{"formula": "Ta2Si (tantalum silicide)", "sg": "I4/mcm, no. 140", "xc": "PBEsol + spin-orbit coupling", "bulk resistivity at room temperature [μΩ cm]": 40.0, "experiment": "resistivity = 124 μΩ cm (C16)"}
{"formula": "YbCdPb intermetallic", "sg": "P-62m, no. 189", "xc": "r²SCAN", "bulk resistivity at room temperature [μΩ cm]": 74.0}
{"formula": "BaNb4O6", "sg": "P4/mmm", "xc": "r²SCAN", "bulk resistivity at room temperature [μΩ cm]": 26.0}
{"formula": "MgNiGa2 intermetallic", "sg": "Cmcm, no. 63", "xc": "r²SCAN", "bulk resistivity at room temperature [μΩ cm]": 11.0}
{"formula": "CaAu4Cd2 intermetallic", "sg": "I4/mmm, no. 139", "xc": "PBEsol + spin-orbit coupling", "bulk resistivity at room temperature [μΩ cm]": 14.0}
{"formula": "BaRu4P12 (barium ruthenium phosphide)", "sg": "Im-3, no. 204", "xc": "r²SCAN", "bulk resistivity at room temperature [μΩ cm]": 87.0}
{"formula": "ZrHg3", "sg": "Pm-3m", "xc": "PBEsol + spin-orbit coupling", "bulk resistivity at room temperature [μΩ cm]": 47.0}
{"formula": "Ti6Pd7Al16 intermetallic", "sg": "Fm-3m, no. 225", "xc": "r²SCAN", "bulk resistivity at room temperature [μΩ cm]": 81.0}
{"formula": "kagome Fe3Sn2", "sg": "R-3m", "xc": "PBEsol", "bulk resistivity at room temperature [μΩ cm]": 52.0}
{"formula": "L12 Rh3Sc", "xc": "r²SCAN", "bulk resistivity at room temperature [μΩ cm]": 14.0}
{"formula": "Bi2InSe4 (bismuth indium selenide)", "sg": "R-3m, no. 166", "xc": "PBEsol + spin-orbit coupling", "bulk resistivity at room temperature [μΩ cm]": 270.0}
{"formula": "ThCu2Si2", "sg": "I4/mmm", "xc": "PBEsol + spin-orbit coupling", "bulk resistivity at room temperature [μΩ cm]": 22.0}
{"formula": "breithauptite (NiSb)", "sg": "P63/mmc, no. 194", "xc": "r²SCAN", "bulk resistivity at room temperature [μΩ cm]": 8.3}
{"formula": "Cu3Au-type Ir3Zr", "xc": "r²SCAN", "bulk resistivity at room temperature [μΩ cm]": 9.4}
{"formula": "Y2Ir2Cu", "sg": "Immm", "xc": "r²SCAN", "bulk resistivity at room temperature [μΩ cm]": 34.0}
{"formula": "Cr3Si-type Mo3Si", "xc": "r²SCAN", "bulk resistivity at room temperature [μΩ cm]": 13.0, "experiment": "resistivity = 21.6 μΩ cm (293 K)"}
{"formula": "Mg2Y Laves phase", "xc": "r²SCAN", "bulk resistivity at room temperature [μΩ cm]": 40.0}
{"formula": "Hf2Se", "sg": "P63/mmc", "xc": "r²SCAN", "bulk resistivity at room temperature [μΩ cm]": 63.0}
{"formula": "Fe3Sn4 intermetallic", "sg": "C2/m, no. 12", "xc": "PBEsol", "bulk resistivity at room temperature [μΩ cm]": 69.0}
{"formula": "L12 Ir3V", "xc": "PBEsol + spin-orbit coupling", "bulk resistivity at room temperature [μΩ cm]": 13.0}
{"formula": "InSb-IV", "sg": "Cmcm", "xc": "PBEsol + spin-orbit coupling", "bulk resistivity at room temperature [μΩ cm]": 21.0}
{"formula": "C2NTi3", "sg": "Immm, no. 71", "xc": "r²SCAN", "bulk resistivity at room temperature [μΩ cm]": 13.0}
{"formula": "Zr10Ga6N (zirconium gallium nitride)", "sg": "P-31m, no. 162", "xc": "r²SCAN", "bulk resistivity at room temperature [μΩ cm]": 170.0}
{"formula": "LaIrAs (lanthanum iridium arsenide)", "sg": "I41md, no. 109", "xc": "PBEsol + spin-orbit coupling", "bulk resistivity at room temperature [μΩ cm]": 130.0}